HSE predicts that CuBrCl4 in C2/c has a calculated E_g (direct) of 1.21 eV.
r²SCAN gives Ca4Al5 in P63/mmc a volume of 25 Å^3/atom.
HSE gives ordered Cs0.5Rb0.5EuSb in P4mm, No. 99 a calculated E_g (direct) of 1.48 eV.
r²SCAN predicts that GdCuOTe in P4/nmm, No. 129 has a separation of the two highest valence bands in the VBM spin channel of 0.00 eV.
r²SCAN gives CaNi6P4 in P-6m2, No. 187 an EFG tensor eigenvalue V_zz for Ca of -1.89 ×10²¹ V/m², a calcium electric field gradient (EFG) asymmetry parameter of 0.00, an absolute value of the nuclear quadrupole coupling constant of calcium of 1.86 MHz and a highest nuclear quadrupole resonance frequency of calcium of 0.399 MHz.
r²SCAN gives PbSO3 in Pnma, No. 62 an elastic tensor component C11 of 75.3 GPa, an elastic tensor component C12 of 51.5 GPa, an elastic tensor component C13 of 43.6 GPa, an elastic tensor component C22 of 102 GPa, an elastic tensor component C23 of 32.5 GPa and an elastic tensor component C33 of 101 GPa.
r2SCAN shifted to the HSE06 gap gives CsHgRhF6 in P312, No. 149 an ordinary refractive index at 589 nm of 1.65 and a c-axis refractive index at 589 nm of 1.54.
r²SCAN gives AlSnAsO6 in P-31c, No. 163 an absolute value of the nuclear quadrupole coupling constant of oxygen of 7.16 MHz and a highest nuclear quadrupole resonance frequency of oxygen of 1.90 MHz.